Simulation summary

monoclinic Pt3S2O2Te2 (Cm) by PBEsol → average distance d_avg from O to the 3 nearest atoms 2.267 Å
monoclinic Sn4S3O3 (Cm) by r²SCAN+rVV10 → average distance d_avg from O to the 3 nearest atoms 2.139 Å, average distance d_avg from S to the 3 nearest atoms 2.529 Å